Compound & Case & Theory & Remark & Harmonic wavenumber (intensity-weighted mean) [cm-1] \\
\hline
OH-terminated amorphous SiO2 (4.1 OH nm⁻²) & band of the umbrella of CH3 bonded to Si (2 modes per cell) at the reacting site after the step O-H* + SiMe3(OMe) → O-SiMe2(OMe)* + CH4, 1.5 nm² cell & GGA-PBEsol & such values missed their lab check in r2SCAN+rVV10; one small patch, and a learned potential made the glass; the product may have lower forms & 1226 \\